First-principles data

With r²SCAN+rVV10, we obtain for Na11BiSn4O16 (P2, #3) an elastic shear modulus of 56 GPa and an elastic modulus of 139 GPa.
Calculations on Sc7Zr2S11 (C2/m, #12) with r²SCAN+rVV10 yield a mean atomic volume of 18.9 Å3/atom.